DFT results

## BeB₇ (Cm, #8)
diffusion Monte Carlo on cohesion (with LDA's fixed nodes, against r2SCAN+rVV10) results
change in cohesive energy on going from DFT to diffusion QMC: -0.34 eV/atom